crystal & space group & case & theory & result \\
\hline
tetragonal VCu2Ni intermetallic & #119 & - & LDA & density of states within about 0.4 eV of the Fermi level 1.089 states/eV per atom; spin polarisation near the Fermi level 12.64 %; largest spin moment on one atom 0.620 μB \\
beta-tungsten monoboride & #63 & rhenium substituting for tungsten, 1/14 substitution & GAM & density of states within about 0.4 eV of the Fermi level 0.394 states/eV per atom \\